Task: estimate the r2SCAN result for Sn4Ge7Si (space group P3m1).
Answer: lowest Γ-point phonon frequency excluding acoustic modes (imaginary reported as negative) 29.52 cm-1

Q: What does r2SCAN give for tetragonal Pb4MgS3Se2 (space group I4mm)?
A: The lowest Γ-point phonon frequency excluding acoustic modes (imaginary reported as negative) is -60.01 cm-1.

Task: estimate the r2SCAN result for Sr2NbO4 (space group I4/mmm) (-1% uniaxial strain along [110]).
Answer: lowest Γ-point phonon frequency excluding acoustic modes (imaginary reported as negative) 89.62 cm-1

Q: What does r2SCAN give for monoclinic strontium zinc sulfide SrZn4S5 (space group C2/m)?
A: The lowest Γ-point phonon frequency excluding acoustic modes (imaginary reported as negative) is -114.8 cm-1, the average electronic part of the relative permittivity is 7.177 and the long-wavelength refractive index n_∞ averaged over polarisation directions is 2.679.